Computed values

## LaAl12 [I4/mmm], (100) surface
RPBE results
remark: on the Al side of (100), next to Al
energy of H2O's fragments side by side in RPBE: -0.91 eV

## lanthanum zinc oxide La₅Zn₂O₂ [Ima2, no. 46]
r²SCAN+rVV10 results
shear modulus: 18 GPa
Young's modulus: 49 GPa

## gallium tin telluride Ga₂SnTe [I4̄2d, no. 122], (110) face
the study of adsorption in HSE06 (starting from r²SCAN+rVV10's structures) results
adsorption energy of O by HSE06: 0.35 eV
adsorption energy of S by HSE06: -0.46 eV
adsorption energy of O less that of S by HSE06: 0.80 eV

## Mg₂Cd₂Te₃Se [Cm, no. 8]
r²SCAN+rVV10 results
density: 4.76 g/cm³
energy above competing phases: 34 meV/atom
cohesive energy: 2.91 eV/atom

## calcium mercury selenide Ca₃Hg₂Se₅ [I4̄m2, no. 119]
HSE06 with spin-orbit coupling where it matters, at 300 K results
density-of-states mass of the holes in HSE06: 1.55 mₑ

## Sr₁₆Co₇ScNb₈O₄₈ (110) surface [Fm3̄m, no. 225], spin-paired calculation
r²SCAN+U results
surface energy: 1.75 J/m2

## ruthenium gold antimonide RuAuSb₆ [C2/m, no. 12], (100) face
r²SCAN+rVV10 results
surface energy: 0.78 J/m2

## mercury zinc ruthenium selenide Hg₂₄Zn₇RuSe₃₂ [Fmm2, no. 42]
r²SCAN+rVV10 results
energy of formation: -0.33 eV/atom